Simulation summary

Q: What does r2SCAN+SOC give for Ag substituting for Nb (5-fold site) in BaNb4O6 in P4/mmm (1 in 16)?
A: The density of states within about 0.4 eV of the Fermi energy is 0.214 states/eV per atom.

Task: estimate the DFT-r2SCAN result for Sr2PbS3 in C2/c.
Answer: average distance from Pb to its 6 nearest neighbors 3.020 Å